At the GGA-PBEsol level, h-MgO (wurtzite starting geometry) shows an energy of formation of -2.7 eV per atom. Experiment gives MgO (Fm-3m) a formation enthalpy of -601.6 kJ/mol. According to PET-OMat-S (machine-learned potential), TaMoS4 (P-6m2) (remark: doubtful: it includes the strain energy of another functional's geometry) has an energy of formation of -0.9 eV per atom. According to SevenNet-0 (machine-learned potential), InSc3Al2N6 (P3m1, No. 156) has an energy of formation of -1.2 eV per atom. At the rSCAN level, Au4In7Sb (R3m, No. 160) (remark: doubtful: it includes the strain energy of another functional's geometry) shows an energy of formation of -0.2 eV per atom. According to GGA-PBEsol, Ba3Ti2SnO9 (Cmmm, No. 65) (remark: doubtful: it includes the strain energy of another functional's geometry) has an energy of formation of -3.0 eV per atom. According to optB86b-vdW, MoGePt (I4mm, No. 107) has an energy of formation of -0.1 eV per atom. According to MACE-MPA-0 (machine-learned potential), CuPt-ordered Ga2SbAs (R3m, No. 160) has an energy of formation of -0.2 eV per atom. According to LDA, SnGeSe2 (P4/mmm, No. 123) has an energy of formation of -0.3 eV per atom. At the GGA-PBE level, LaIrSi3 (I4mm) shows an energy of formation of -0.8 eV per atom. According to SCAN, ReMoS2Se2 (P3m1, No. 156) (remark: doubtful: it includes the strain energy of another functional's geometry) has an energy of formation of -0.5 eV per atom. According to GGA-PBE, Sc3InN4 (P2/m, No. 10) has an energy of formation of -1.3 eV per atom. At the rev-vdW-DF2 level, LaCuAl3 (I4mm, No. 107) shows an energy of formation of -0.5 eV per atom. At the MACE-MPA-0 (machine-learned potential) level, Ge3N2O3 (Cmc2_1, No. 36) shows an energy of formation of -0.9 eV per atom. According to PET-MAD-S 1.6 (machine-learned potential), In2GaAs3 (Imm2, No. 44) has an energy of formation of -0.4 eV per atom. At the PET-OMat-S (machine-learned potential) level, WTiC2 (P3m1, No. 156) shows an energy of formation of 0.0 eV per atom. According to LDA, SnSi5C4Ge2 (P3m1, No. 156) (remark: doubtful: it includes the strain energy of another functional's geometry) has an energy of formation of 0.4 eV per atom. At the GGA-PBE level, fresnoite-type Sr2TiSi2O8 shows an energy of formation of -2.9 eV per atom. According to LAK, GdYPt2Sb2 (R3m, No. 160) (remark: doubtful: it includes the strain energy of another functional's geometry) has an energy of formation of -1.3 eV per atom. At the GGA-PBEsol level, HgZn3Se2Te2 (Pmm2, No. 25) shows an energy of formation of -0.4 eV per atom. According to GGA-PBE, HfTiVN3 (P-3m1) (P-3m1 order with 33% unlike pairs) (remark: doubtful: it includes the strain energy of another functional's geometry) has an energy of formation of -1.6 eV per atom. At the PET-OMat-S (machine-learned potential) level, Rb2AuInI6 (P4/mmm, No. 123) shows an energy of formation of -0.9 eV per atom. At the PET-OMat-S (machine-learned potential) level, Cu2AlSe2 (I4/mmm, No. 139) shows an energy of formation of 0.0 eV per atom. At the GGA-PBEsol level, Li2PbPAs (P4mm, No. 99) shows an energy of formation of -0.1 eV per atom. According to PBE+U, RbCrSi3O8 (P-1, No. 2) has an energy of formation of -2.9 eV per atom. At the r²SCAN level, K3GaF6 (Fm-3m, No. 225) (remark: doubtful: it includes the strain energy of another functional's geometry) shows an energy of formation of -3.0 eV per atom. According to MACE-MPA-0 (machine-learned potential), Fe3Co3Ni4 (P4mm, No. 99) has an energy of formation of 0.0 eV per atom. According to PET-OMat-S (machine-learned potential), K4ZnAs2 (C222_1, No. 20) has an energy of formation of -0.4 eV per atom. According to LDA, SiTi (I-4m2, No. 119) has an energy of formation of -0.4 eV per atom. Measurements on SiTi (Pnma) find a formation enthalpy of -39.2 kcal/mol (298 K). At the GGA-PBEsol level, InAl4BN6 (P3m1, No. 156) (remark: doubtful: it includes the strain energy of another functional's geometry) shows an energy of formation of -1.0 eV per atom. According to BLYP, HfMn4Al8 (I4/mmm, No. 139) has an energy of formation of -0.3 eV per atom. At the LDA level, MgCo6P4 (P-6m2, No. 187) (remark: doubtful: it includes the strain energy of another functional's geometry) shows an energy of formation of -0.8 eV per atom. At the PBE+U level, Li2MnNb2O7 (I4/mmm, No. 139) shows an energy of formation of -2.6 eV per atom.